A Br-for-Te substitution in monoclinic GaLaTe₂ in P2₁/m (site multiplicity 2, Wyckoff letter e, coordinates 0.7 0.25 0.42) was studied in DD-RSH-CAM, where its ε(0/+1) − Ev equals 1.37 eV and its Ec − ε(0/+1) equals 0.00 eV. A Cl-for-O substitution in cuspidine-type Ga₂Pr₄O₉ (site multiplicity 4, Wyckoff letter e, coordinates 0.42 0.0 0.11) was studied in r2SCAN with HSE06 band edges (remark: 4f levels left out), where its ε(-1/+1) − Ev equals 4.27 eV and its Ec − ε(-1/+1) equals 0.89 eV. Within DD-RSH-CAM, an O vacancy in orthorhombic Ga₂ZnO₄ in Imma (site multiplicity 8, Wyckoff letter h, frac. coords 0 0.01 0.24) (remark: further charges may be stable) is found to have an ε(+1/+2) − Ev of 3.38 eV, an Ec − ε(+1/+2) of 1.49 eV, an ε(0/+1) − Ev of 3.42 eV and an Ec − ε(0/+1) of 1.45 eV. Within HSE, an Er-for-Ag substitution in rhombohedral InAgS₂ in R3̄m (remark: further charges may be stable; 4f levels left out) is found to have an ε(+1/+2) − Ev of 0.87 eV, an Ec − ε(+1/+2) of 0.04 eV, an ε(0/+1) − Ev of 0.90 eV and an Ec − ε(0/+1) of 0.01 eV.